| Crystal | Space group | System | Method | Remark | Result |
|---|---|---|---|---|---|
| TiW2NbSe8 | P-6m2 | - | rVV10 | - | density of states within about 0.4 eV of the Fermi level 0.393 states/eV per atom |
| Fe7GaAl4(10-10) surface | P-3m1, No. 164 | thickness t = 10.5 Å | r2SCAN | - | work function 4.3 eV |
| CaY2Au2CuIn3 | Amm2 | (110) surface, 3.6 Å film | r2SCAN | - | mean distance to the nearest neighbour 2.728 Å; distance between the film's outermost nuclei 2.118 Å; shortest distance between two atoms 2.590 Å |
| BaMnPtO6 | P312, No. 149 | - | BLYP | - | magnetic moment 0.1 μB/atom |
| PdAuBi4(010) surface | P2_1/c, No. 14 | thickness t = 10.2 Å | r2SCAN+SOC | - | density of states within about 0.2 eV of the Fermi level 0.427 states/eV per atom |
| Ga2MnWO8 | Cmmm | neutral O vacancy (next to 2 Ga and 1 W), 24-atom cell | r2SCAN | - | net spin moment of the cell 8 μB; largest spin moment on one atom 3.360 μB |
| BaHfSe3(010) surface | Cmcm, No. 63 | thickness t = 10.7 Å | MACE-MPA-0 (machine-learned potential) | - | surface energy 0.2 J/m2 |
| Ta4AuSiC2 | P-6m2, No. 187 | copper substituting for gold (Cu(Au)), 1 of 4 replaced | OFR2 | doubtful: it includes the strain energy of another functional's geometry | substitution energy 0.8 eV |